1. SrH<sub>2</sub>S<sub>2</sub> (P-3m1, No. 164), two-dimensional (2D) nanosheet, 4L: r2SCAN+D4 ionization potential 5.46 eV
2. Ba<sub>3</sub>FeN<sub>3</sub> (P6<sub>3</sub>/m, No. 176), substitutional chlorine on the nitrogen site (Cl<sub>N</sub>), 1/12 substitution: TM (remark: doubtful) density of states within about 0.4 eV of the Fermi level 0.306 states/eV per atom, spin polarisation near the Fermi level 13.00 %, net spin moment of the cell 4.17 μB, largest spin moment on one atom 2.030 μB
3. ordered AgZnIn<sub>0.25</sub>Ga<sub>0.75</sub> (P3m1, No. 156): r2SCAN bulk modulus 80 GPa
4. TaNbWRu (F-43m), (110) surface, 9.0 Å film: r2SCAN surface energy 2.97 J/m²